Computed values

Formula	Symmetry	Method	Result
rutile VO2	P42/mnm	r²SCAN+U	EFG V_zz (V) 4.35 ×10²¹ V/m²; EFG asymmetry (V) 0.32; magnitude of C_Q(V) 5.47 MHz; highest NQR transition frequency for V 1.16 MHz; EFG V_zz (O) -2.62 ×10²¹ V/m²; EFG asymmetry (O) 0.22
Na2CdSnS4	I-4	r²SCAN+rVV10	EFG V_zz (Cd) 5.69 ×10²¹ V/m²; EFG asymmetry (Cd) 0.00; EFG V_zz (Sn) 5.68 ×10²¹ V/m²; EFG asymmetry (Sn) 0.00; EFG V_zz (S) 12.6 ×10²¹ V/m²; EFG asymmetry (S) 0.55